First-principles data

We ran PBEsol on a (1 1 0)-oriented surface of K2OsBr6 (No. 12) (film 5.9 angstroms in thickness) and found that its density of states within about 0.2 eV of the Fermi level is 0.638 states/eV per atom, its spin polarisation near the Fermi level is -99.90 % and its largest spin moment on one atom is 1.276 μB.
We ran SCAN+rVV10 on a (11-20)-oriented surface of Ag4Al3 (No. 160) (film 4.4 angstroms in thickness) (remark: doubtful) and found that its density of states within about 0.2 eV of the Fermi level is 0.444 states/eV per atom.
When a sheet of HfTe (No. 129) (layer number N = 1) is calculated with r²SCAN+D3(BJ), the formation energy is -0.68 eV per atom.
We ran r²SCAN on the (100) surface of TiIrCoGe (I-4m2) (9.6 Å film) and found that its surface energy is 2.34 J/m².
When Mg2NiBr6 (C2/m) is calculated with r²SCAN+D3(BJ), the formation energy is -1.55 eV per atom.
We ran r²SCAN+D4 on a neutral missing Au atom in Ba2AuCu (No. 38) (24-atom simulation cell) and found that its density of states within about 0.4 eV of the Fermi level is 0.749 states/eV per atom.
When a (110) film of WNi2 (t_film ≈ 11 Å, surface ∥ parent {111}_cubic) is calculated with PBEsol, the work function is 5.13 eV.
We ran r²SCAN on a (101) film of CrAl4 (~12 Å thick ({215} of the parent tetragonal lattice), outermost Al replaced by In) and found that its calculated band gap is 0.00 eV.
When Pb substituting for In in MnPd6In (P4/mmm) (1 in 4) is calculated with rMS-RPBEl (remark: doubtful: it includes the strain energy of another functional's geometry), the substitution energy is 0.76 eV.
When C on the Zn site (site 2 of 2) in alpha-Zn3V2O8 (on 1 of 6 sublattice sites) is calculated with PBEsol, the lattice constant a is 5.936 Å, the lattice constant b is 11.79 Å, the lattice constant c is 8.310 Å, the mean distance from the doped site to its 6 nearest neighbours is 2.193 Å and the change in volume per atom is 1.305 %.
We ran PBEsol on a (0 1 0)-oriented surface of TaNb2Mo3 (No. 35) (film 11.4 angstroms in thickness) and found that its surface energy is 2.79 J/m².
When Hf on the Zr site in ZrTaCo4 (No. 216) (on 1 of 4 sublattice sites) is calculated with PBEsol+DMFT, the largest lasting moment of a d shell in the paramagnet is 0.289 μB and the largest instantaneous moment of a d shell is 1.499 μB.
When Zr on the Bi site (site 2 of 2) in BiTaO4 (No. 2) (on 1 of 4 sublattice sites) is calculated with HSE06 (remark: doubtful: it includes the strain energy of another functional's geometry), the substitution energy is -4.06 eV.
We ran r²SCAN+D3(BJ) on a sheet of Mo2SSeTe2 (Cm) (4 layers) and found that its cleavage energy is 0.48 J/m².
We ran r²SCAN on a (0 1 0)-oriented surface of AgIn5 (No. 65) (film 13.1 angstroms in thickness) and found that its mean distance to the nearest neighbour is 3.185 Å, its distance between the film's outermost nuclei is 11.55 Å and its shortest distance between two atoms is 3.169 Å.
When Mg on the Na site in NaAgF2 (No. 166) (on 1 of 7 sublattice sites) is calculated with LDA (remark: doubtful: it includes the strain energy of another functional's geometry), the substitution energy is -1.90 eV.
When a (0001)-oriented surface of CrAl3 (No. 194) (film 6.8 angstroms in thickness) is calculated with PBEsol, the mean distance to the nearest neighbour is 2.640 Å, the distance between the film's outermost nuclei is 4.706 Å and the shortest distance between two atoms is 2.583 Å.
When Ta2PtAl3 (P63/mmc) is calculated with r²SCAN, the density of states within about 0.4 eV of the Fermi level is 0.357 states/eV per atom.
We ran HSE06 on a (1 0 0)-oriented surface of Mg2ScSn3 (No. 65) (film 6.7 angstroms in thickness) (remark: doubtful: it includes the strain energy of another functional's geometry) and found that its surface energy is 0.71 J/m².
When RhPd5 (No. 65) is calculated with WC, the density of states within about 0.2 eV of the Fermi level is 2.082 states/eV per atom.
When RhCoRu2Ni2 (No. 8) is calculated with HSE06 (remark: doubtful: it includes the strain energy of another functional's geometry), the formation energy is 0.06 eV per atom.
When Se on the Te site (4-fold site) in Cs2Te3 (No. 71) (on 1 of 21 sublattice sites) is calculated with HSE06 (remark: doubtful: the cells may differ in a second way, such as a distortion that only some of them made, so their differences needn't come from the stated change), the substitution energy is 0.28 eV.
When GaAs (F-43m) is measured, the density is 5.3165 g/cm³ (300 K). We ran r²SCAN on GaAs (Cmc21) and found that its lattice constant a is 3.994 Å, its lattice constant b is 6.917 Å, its lattice constant c is 6.588 Å, its density is 5.279 g/cm³, its mean distance to the nearest neighbour is 2.451 Å and its mean distance from As to its 4 nearest neighbours is 2.454 Å.
When Bi on the Te site (3-fold site) in AgTe3I (No. 53) (on 1 of 24 sublattice sites) is calculated with r²SCAN, the lattice constant a is 16.57 Å, the lattice constant b is 4.893 Å, the lattice constant c is 8.939 Å, the mean distance from the doped site to its 3 nearest neighbours is 2.900 Å and the change in volume per atom is -0.290 %.
We ran PBEsol on SrPtSbAs (No. 38) and found that its volume is 24.0 Å³ per atom.
When La3Zn2Sn2 (No. 71) is calculated with PBEsol, the volume is 27.4 Å³ per atom.
When Mn substituting for Cu in YCuW2O8 (P2/c) (1 in 4) is calculated with BEEF-vdW, the net spin moment of the cell is 4 μB and the largest spin moment on one atom is 4.392 μB.
When Ga on the Sn site in AuCu4Sn (No. 216) (on 1 of 4 sublattice sites) is calculated with PET-OMAD-S (machine-learned potential), the substitution energy is 0.02 eV.
We ran PBEsol on the (11-20) surface of Mg2LaAu4Zn (R-3m) (9.0 Å film) and found that its work function is 3.88 eV.
When the (11-20) surface of SrAl (R-3m) (4.5 Å film) is calculated with LDA (remark: doubtful: it includes the strain energy of another functional's geometry), the surface energy is 0.71 J/m².
When Zn on the Cu site in ZrCuSi (No. 62) (on 1 of 8 sublattice sites) is calculated with LDA, the density of states within about 0.4 eV of the Fermi level is 0.434 states/eV per atom.
When a neutral missing Ir atom in Hf3Ir2Au3 (No. 189) (24-atom simulation cell) is calculated with r²SCAN, the density of states within about 0.4 eV of the Fermi level is 0.517 states/eV per atom.